Calculated properties

Crystal  System  Theory  Bond length from Ni to the ligand's sulfuryl O [Å]  d(Ni–OH) [Å]  Distance from Ni to the nearest coordinated water oxygen [Å]  Longest Ni–water bond distance [Å]
[Ni(SO4)(OH)(H2O)4]− in water  octahedral, triplet, ligand bound by 1 sulfuryl O; ligand, in any protonation state: sulfate  B3LYP-D4/C-PCM with no outer waters  2.083  1.998  2.111  2.177